Computed values

B1 MgTe
functional: r2SCAN
remark: doubtful: two programs disagree under PBEsol
extinction coefficient at 193 nm: 2.781

BiInO8V2 in P2/c, (2+2) SL
functional: r2SCAN
remark: doubtful: two programs disagree under PBEsol
extinction coefficient at 193 nm: 1.667